r2SCAN (on a learned potential's structures, which DFT didn't relax again where its forces were small, with any size correction from that potential's own relaxations) run on zinc-blende aluminum arsenide [F-43m], ion: Al, by: vacancy, directions: 1 finished: activation energy for aluminum migration by the vacancy mechanism along the most favourable path = 1.81 eV